Calculated properties

| Compound | Space group | Case | Method | Remark | Result | observed |
|---|---|---|---|---|---|---|
| ordered Mg0.4Zn0.6S | I-4m2 | in the Mg2Zn3Se5 lattice | DFT-r2SCAN | - | static ε_r 10.0 | - |
| HgZr5 | P4/mmm | in the Zr5Zn lattice | DFT-r2SCAN | - | calculated band-gap energy 0.00 eV | - |
| CsSnSb | P3m1 | - | DFT-r2SCAN | - | volume 41.8 A^3/atom | - |
| Al2Li | Fm-3m | - | RPA@r²SCAN | - | formation energy 0.16 eV/atom | - |
| GeSiW | Cmmm | - | PET-OMat-S (machine-learned potential) | - | bulk elastic modulus 190 GPa | - |
| CdCsLiO2 | P3m1 | - | DFT-PBEsol | - | bulk elastic modulus 60 GPa | - |
| Y2AuIn | P4/mmm | - | BLYP | - | DOS within ~0.2 eV of E_F 0.640 states/eV per atom | - |
| Cs2H6InNa | Fm-3m | at 4.5 gigapascals | TPSSh | - | calculated band-gap energy 2.53 eV | - |
| Al2BaO9Sr2Zr | P-3m1 | +1% (0001) biaxial strain | PET-OMat-S (machine-learned potential) | - | wavenumber of the lowest-lying optical phonon at the Brillouin zone centre (negative if imaginary) 85.53 cm⁻¹ | - |
| WMoSi4C6 | P3m1 | - | RPA@r²SCAN | - | formation energy 0.12 eV/atom | - |
| InTe2Y | Cm | - | DFT-PBEsol | - | volume 32.4 A^3/atom | - |
| Zr2N | Pnnm | - | DFT-HSE06 | - | volume 15.9 A^3/atom | - |
| AlAsIn4Sb4 | R3m | - | r²SCANh+SOC | doubtful: the gap is so narrow that the bands may be crossed or inverted | calculated band-gap energy 0.12 eV | - |
| AuNiSn | I4/mmm | uniaxially strained by +1.5% along [100], zero transverse strain | DFT-r2SCAN | - | calculated band-gap energy 0.00 eV | - |
| ordered GeS0.4Te0.6 | Cm | - | PET-OMat-S (machine-learned potential) | - | shear modulus (VRH average) 18.55 GPa; Young's modulus (Voigt–Reuss–Hill average) 46.38 GPa; Poisson's ratio (Hill) 0.250; isotropic aggregate V_P 3.260 km s⁻¹; transverse sound velocity v_t of the polycrystalline aggregate 1.882 km s⁻¹; Debye characteristic temperature from elastic data 210.8 K | - |
| MgInGaO4 | R3m | -3% biaxial strain in the (0001) plane, other dimensions held | SevenNet-l3i5 (machine-learned potential) | - | total energy per atom referenced to zero strain 24.52 meV per atom; average in-plane stress (tensile positive) -11.69 GPa | - |
| Ge2LaPd2Zr | P-3m1 | - | DFT-r2SCAN | - | formation energy -0.95 eV/atom | - |
| HfSTe | P3m1 | - | rVV10 | - | wavenumber of the lowest-lying optical phonon at the Brillouin zone centre (negative if imaginary) 18.36 cm⁻¹ | - |
| BrCl3I8 | P1 | - | DD-r²SCANH | - | calculated min. direct gap 2.691 eV | - |
| Hf3SnZn2 | P4/mmm | - | DFT-r2SCAN | - | DOS within ~0.2 eV of E_F 0.627 states/eV per atom; intraband plasma frequency ω_p (isotropic average) 4.073 eV; intraband plasma frequency ω_p (E ∥ ab) 4.602 eV; c-axis Drude plasma frequency 2.721 eV; direction-averaged resistivity scaling figure of merit (ρ_0λ) 14.95 10⁻¹⁶ Ω m²; (ρλ)_ab 11.68 10⁻¹⁶ Ω m² | - |
| AlIn2N5Sc2 | C2/m | - | r²SCAN+D3(BJ) | doubtful: it includes the strain energy of another functional's geometry | formation energy -1.11 eV/atom | - |
| C4NbV3 | Pmmm | - | SCAN | doubtful: it includes the strain energy of another functional's geometry | formation energy -0.51 eV/atom | - |
| stannite Cu2SiTe4Zn | - | +0.75% [110] uniaxial strain | DFT-HSE06 | - | calculated min. direct gap 1.125 eV; total energy per atom referenced to zero strain 0.280 meV per atom; uniaxial tensile stress (negative in compression) 0.410 GPa | unstrained Cu2SiTe4Zn (tetragonal, I-42m): band gap = 1.47 eV |
| Cu6PdRh | P4/mmm | - | PET-OMat-S (machine-learned potential) | - | formation energy -0.03 eV/atom | - |
| Co2O6SbSc | R3 | - | PET-OMat-S (machine-learned potential) | not the ground state; without LO-TO splitting | highest Γ-point phonon frequency 663 cm⁻¹ | - |
| BeMg3STe3 | R3m | - | DFT-r2SCAN | - | volume 27.8 A^3/atom | - |
| CdHg4S3Te2 | Cm | - | Stillinger-Weber (force field) | - | volume 28.2 A^3/atom | - |
| B1 InN | - | +1.5% [110] uniaxial strain | DFT-HSE06 | - | calculated band-gap energy 0.94 eV | unstrained InN (wurtzite, P63mc): band gap = 0.7 eV (298 K, approximate) |
| As4Be2GeSn | I-4 | -1% (001) biaxial strain | PET-OMat-S (machine-learned potential) | - | total energy per atom referenced to zero strain 1.571 meV per atom; average in-plane stress (tensile positive) -1.193 GPa | - |
| Mg3O8Si2Zn | R-3m | - | rigid-ion Morse (force field) | - | bulk elastic modulus 186 GPa | - |
| Cs2O4Te | I-42m | - | DFT-PBEsol | - | formation energy -1.43 eV/atom | - |
| Au2YZn3 | P6/mmm | - | SevenNet-l3i5 (machine-learned potential) | - | elastic tensor component C44 22.28 GPa; Poisson's ratio (Hill) 0.378; isotropic aggregate V_P 3.646 km s⁻¹; transverse sound velocity v_t of the polycrystalline aggregate 1.617 km s⁻¹; Debye characteristic temperature from elastic data 204.6 K | - |